Calculated properties

formula; space group; system; functional; r2SCAN electronic specific heat coefficient γ, including any spin-orbit correction [mJ/(mol K²)]
copper sulfide (Cu3S4); #227; spin-orbit: if heavy; r2SCAN with the coupling to phonons; 25.18